{"formula": "zinc-blende GaAs", "sg": "F-43m", "case": "vacancy of As, charge -1, atom: Ga with 3 As at 2.49 to 2.70 Å and 1 Ga at 2.78 Å, 2.1 Å from the defect", "xc": "HSE06 ΔSCF on r2SCAN geometries", "remark": "such values missed their lab check, which had only other elements; one k-point can split like atoms by about 0.3 eV", "Ga 2p binding energy shift with respect to the pristine bulk [eV]": -0.43}
{"formula": "a stack of SiO2 on Si0.75Ge0.25(001) strained to Si", "case": "interface 2", "xc": "TASK", "remark": "one small model of the interface; the alloy is an ordered stand-in; the same calculation in HSE06 missed its lab check", "energy by which the VBM of amorphous SiO2 lies below the VBM of Si0.75Ge0.25 [eV]": 4.13, "height of the amorphous SiO2 conduction band edge above that of Si0.75Ge0.25 [eV]": 3.53}
{"formula": "chlorine-covered silicon (001)-2×1 surface with its in-plane lattice parameter changed by −3.0%", "case": "reaction Sn (second layer) + Si (top layer) → Sn (top layer) + Si (second layer) (direct exchange between the top two layers; the two bonded atoms swap places directly, with no adatom or vacancy to help), surface cell area 2.22 nm²", "xc": "rev-vdW-DF2//r2SCAN+rVV10", "remark": "not checked against measurements", "activation barrier [eV]": 2.14, "activation energy for the back reaction [eV]": 2.25, "overall barrier height, largest energy difference between any state and a later, higher one [eV]": 2.14}
{"formula": "single gas-phase pair of neutral F and V atoms", "case": "lowest-energy electronic solution found, vs. two non-interacting atoms", "xc": "scalar-relativistic r2SCAN", "remark": "not checked against measurements", "interaction energy at a separation of 0.125 Å [eV]": 10248.5, "interaction energy at a separation of 0.15 Å [eV]": 7467.1, "interaction energy at a separation of 0.2 Å [eV]": 4286.7, "interaction energy at a separation of 0.25 Å [eV]": 2660.7, "interaction energy at a separation of 0.3 Å [eV]": 1767.0, "interaction energy at a separation of 0.35 Å [eV]": 1240.4}
{"formula": "gas-phase reaction TiCp2Cl2 + SiH4 → TiCp2HCl + SiH3Cl", "xc": "CCSD(T)//PBE0-D3(BJ)", "remark": "not checked against measurements", "reaction enthalpy at 298 K [kJ mol⁻¹]": 33.3}
{"formula": "thermal ALD cycle MoF6 / purge / SiH4 / purge for Mo on Mo(321)", "case": "doses: 10 Pa for 2 s then 100 Pa for 10 s, with 5 s purges", "xc": "a mean-field microkinetic model on optB88-vdW//rev-vdW-DF2 (worse than guessing on published processes)", "remark": "this model missed its lab check; every site acts as a step edge in the model; some by-products' volatility is assumed; self-limited growth", "net GPC (Mo, 100 °C) [atoms/nm²]": 4.4, "net GPC (Mo, 200 °C) [atoms/nm²]": 9.4, "net GPC (Mo, 300 °C) [atoms/nm²]": 9.2, "net GPC (Mo, 400 °C) [atoms/nm²]": 9.2}
{"formula": "clean W(110)", "case": "reaction Mo(NtBu)2(NMe2)2 → Mo(NtBu)2(NMe2)* + NMe2* (Mo(NtBu)2(NMe2)2 = bis(tert-butylimido)bis(dimethylamido)molybdenum) at a full inhibitor layer of trimethoxy(propyl)silane (bound by Si(nPr)(OMe)3 → SiC5H13O2* + CH2O* + ½ H2; 2.0 per nm²), A = 1.48 nm², P = 10 Pa", "xc": "transition-state theory on r2SCAN+rVV10", "remark": "not checked against measurements; a product has no bond to the surface, and might desorb; the inhibitors move aside, over an unknown barrier; with estimated vibrations", "log10 of the net rate per site in s⁻¹ at 150 °C, ignoring competing reactions": -36.6, "log10 of the net rate per site in s⁻¹ at 250 °C, ignoring competing reactions": -30.9, "log10 of the net rate per site in s⁻¹ at 350 °C, ignoring competing reactions": -27.0}
{"formula": "amorphous InGaZnO4 surface with an OH density of 6.9 nm⁻²", "case": "reaction Ru(tmm)(CO)3 → Ru(tmm)(CO)2* + CO (Ru(tmm)(CO)3 = tricarbonyl(trimethylenemethane)ruthenium), 1.16 nm² surface unit cell", "xc": "HSE06-D3(BJ)//r2SCAN+rVV10", "remark": "r2SCAN+rVV10 missed its lab check on barriers; one patch of a glass that a learned potential made; the slab has a lower form", "activation barrier relative to the adsorbed state [eV]": 1.61, "energy of the transition state with respect to the separated reactants [eV]": 0.72}
{"formula": "*CH3C(CH)OH → *CH3C(CH)O + *H over Ir(111)", "xc": "RPBE//rev-vdW-DF2", "Ea from the adsorbed reactant [eV]": 0.33}
{"formula": "In4K", "sg": "I4/mmm", "case": "r²SCAN geometry", "xc": "r2SCAN meta-GGA", "ρλ along the a axis at constant λ [×10⁻¹⁶ Ω m²]": 17.7, "(ρ₀λ)_c, constant mean free path [×10⁻¹⁶ Ω m²]": 61.5, "ρλ product (constant mean free path, from the direction-averaged conductivity) [×10⁻¹⁶ Ω m²]": 23.2}
{"formula": "gaseous Co(CO)4", "case": "name: tetracarbonylcobalt", "xc": "binary-encounter-Bethe (BEB) theory on Hartree-Fock orbitals with an ωB97M-V threshold", "remark": "not checked against measurements; Hartree-Fock's electronic state may differ from DFT's", "total electron impact ionisation cross-section at 50 eV [Å²]": 10.1, "total electron impact ionisation cross-section at 70 eV [Å²]": 11.7, "total electron impact ionisation cross-section at 100 eV [Å²]": 12.4, "total electron impact ionisation cross-section at 200 eV [Å²]": 11.2, "total electron impact ionisation cross-section at 500 eV [Å²]": 7.31, "total electron impact ionisation cross-section at 1000 eV [Å²]": 4.65}
{"formula": "HF + SnH3(GeH3) → GeH3F + SnH4 (in water)", "case": "1 M undissociated species in pure water, implicit solvent only", "xc": "PBE0-D3(BJ)/SMD//B3LYP-D4", "remark": "checked against only a few measurements; the continuum hydrates HF too weakly", "ΔG at 25 °C [kJ mol⁻¹]": -0.6}
{"formula": "all-amorphous HfO2-on-In2O3 stack", "case": "O vacancy with added 2 F (charge 0; 0.8 Å into the amorphous In2O3 from the interface; nearest its centre are F at 1.1 Å, F at 1.4 Å and In at 1.8 Å) in a stack", "xc": "PBEsol on HSE06 geometries", "remark": "atoms' shifts narrowly missed their lab check; one small model of the interface", "defect-induced In 3d BE shift in the initial-state approximation (one atom, 3.7 Å from the defect center) [eV]": -0.25, "change in O 1s binding energy on introducing the defect (initial-state model, single atom, lower in value of 2 kinds of site 3.8 Å from the defect centre) [eV]": -0.08, "defect-induced O 1s core-level binding energy shift (initial-state approximation, single atom at 3.8 Å from the defect centre, higher-valued of 2 groups there) [eV]": 0.02, "defect-induced O 1s BE shift in the initial-state approximation (one atom, 3.9 Å from the defect center) [eV]": -0.09, "defect-induced O 1s BE shift in the initial-state approximation (one atom, 4.0 Å from the defect center) [eV]": -0.59, "defect-induced In 3d BE shift in the initial-state approximation (one atom, 4.3 Å from the defect center) [eV]": -0.05}
{"formula": "vacancy on the hcp Ru(10-11) surface", "case": "in a larger cell of 144 sites, ideal cut, lowest-energy termination", "xc": "DFT (PBEsol)", "remark": "the same calculation in r2SCAN missed its lab check on pure metals' adatoms", "migration energy Em for motion along [010] [eV]": 1.17, "activation energy for migration across [010] [eV]": 1.57}
{"formula": "SiO2/Si(110)", "case": "O atom (bonded to 2 Si at 1.66 to 1.68 Å with an angle of 120°; 1.5 Å from the defect's centre; 0.3 Å into the Si from the interface) at a Si vacancy (charge 0; 1.0 Å into the Si from the interface) in a stack", "xc": "PBEsol ΔSCF on HSE06 geometries", "remark": "atoms' shifts narrowly missed their lab check; one small model of the interface; atoms move off their sites; includes this model's interface dipole", "O 1s binding energy shift relative to the average inside the defect-free amorphous SiO2 [eV]": -0.89, "initial-state part of ΔEB(O 1s) w.r.t. the mean EB of interior sites in amorphous SiO2 with the defect absent [eV]": 0.26, "ΔBE(O 1s), final-state component, w.r.t. avg. BE inside defect-free a-SiO2 [eV]": -1.15}
{"formula": "amorphous SiO2 surface with an OH density of 4.1 nm⁻²", "case": "reaction O-[C5H13O2Si]* + HfCl4 → O-HfCl3* + [C5H13O2Si]Cl at a full inhibitor layer of trimethoxy(propyl)silane (bound by Si(nPr)(OMe)3 + H* → SiC5H13O2* + CH4O; 2.8 per nm²), less one molecule per cell,, A = 1.45 nm², P = 10 Pa", "xc": "transition-state theory on HSE06-D3(BJ)//r2SCAN+rVV10", "remark": "not checked against measurements; an unconfirmed saddle; one patch of a glass that a learned potential made; the slab has a lower form; with estimated vibrations", "log k (base 10, k in s⁻¹) for the surface reaction from the adsorbed state at 250 °C": -8.9}
{"formula": "CoSi2", "sg": "Fm-3m", "case": "interstitial copper (Cu_i)", "xc": "r2SCAN meta-GGA", "remark": "not checked against measurements; a lower, disordered structure isn't counted; it pushes an atom of Co off its site", "solution energy of Cu relative to bulk Cu [eV]": 0.60}
{"formula": "amorphous TiO2", "case": "reaction Ti-O + H2O → Ti-OH + H-O of one molecule with one Ti-O bond, at one 2.02 Å bond picked as typical, with the attacked Ti bonded to 6 O, and the leaving O to 3 Ti at angles of 101° and 138° to the bond", "xc": "r2SCAN+rVV10", "remark": "not checked against measurements; a learned potential made the glass; other bonds change too; the search is unsure in glasses with a metal", "relative energy ΔE of the reactant complex (free gas + empty glass = 0) [eV]": 0.92}
{"formula": "amorphous In-Ga-Zn oxide (In:Ga:Zn = 4:1:1)", "case": "O atom (bonded to 3 In and 1 Zn at 2.06 to 2.34 Å), defect-free, quenched sample 3", "xc": "r2SCAN meta-GGA", "remark": "such values missed their lab check; a learned potential made the glass; the sign means little, as η is near 1", "oxygen-17 quadrupolar coupling C_Q [MHz]": -2.01, "ηQ": 0.98}
{"formula": "SiClI2 on tetragonal WSi2(112) with Si termination", "xc": "rev-vdW-DF2", "minimum Si(ads)-Si(surf) bond distance [angstrom]": 2.34, "Cl–Si bond length in the adsorbate [angstrom]": 2.07, "Si–I bond length in the adsorbate [angstrom]": 2.48}
{"formula": "monoclinic HfO2", "case": "defect pair of nitrogen on the oxygen site and magnesium on the hafnium site (NO–MgHf), charge state +2, total spin 1/2, O site with CN = 3 (avg. O–Hf 2.08 Å), point group ≈ C1", "xc": "PBEsol on HSE06 geometries", "N↑ − N↓ summed over all Hf atoms [electrons]": 0.06, "N↑ − N↓ summed over all Mg atoms [electrons]": 0.02, "N↑ − N↓ summed over all N atoms [electrons]": 0.50, "N↑ − N↓ summed over all O atoms [electrons]": 0.41}
{"formula": "wurtzite GaN with Mg on 2.08% of the cation sites and O on 2.08% of the anion sites", "case": "stress-free, one quasi-random Ga47MgN47O cell, lowest unconstrained path found for polarization reversal in 48 formula units", "xc": "DFT (PBEsol)", "remark": "not checked against measurements", "ferroelectric switching barrier [meV per formula unit]": 110.0}
{"formula": "ordered Hf0.5Zr0.5O2", "sg": "Pc", "case": "defect pair of interstitial hydrogen and magnesium on the hafnium site (H_i–Mg_Hf), polar orthorhombic phase, alternating Hf/Zr (001) layers, charge state -1", "xc": "r2SCAN meta-GGA", "remark": "such values missed their lab check, which had only other elements", "initial-state shift in Zr 3d core-electron binding energy (ΔCEBE) from its perfect-crystal value, for a single atom 3.1 Å from the defect center [eV]": -0.07, "initial-state shift in Hf 4f core-electron binding energy (ΔCEBE) from its perfect-crystal value, for a single atom 3.1 Å from the defect center [eV]": -0.26, "initial-state shift in Zr 3d core-electron binding energy (ΔCEBE) from its perfect-crystal value, for a single atom 3.2 Å from the defect center [eV]": -0.33, "initial-state shift in Hf 4f core-electron binding energy (ΔCEBE) from its perfect-crystal value, for a single atom 3.2 Å from the defect center [eV]": -0.02}
{"formula": "non-crystalline In–Ga–Zn oxide with [In]:[Ga]:[Zn] = 1:3:2", "case": "O atom (bonded to 1 In, 1 Ga and 2 Zn; to 1 Ga and 2 Zn without the defect; 3.69 Å from the defect) at an O vacancy holding one H (charge -1; as H on metal; the missing O was bonded to 2 Ga and 1 Zn; nearest metals Zn at 1.9 Å, Ga at 2.0 Å, Ga at 2.7 Å, Ga at 3.2 Å and In at 3.4 Å)", "xc": "LAK on r2SCAN geometries", "remark": "such values missed their lab check; a learned potential made the glass; metals trap two of the electrons, and in HSE06 such forms are almost never as stable as charge +1", "oxygen-17 quadrupolar coupling C_Q [MHz]": 1.98}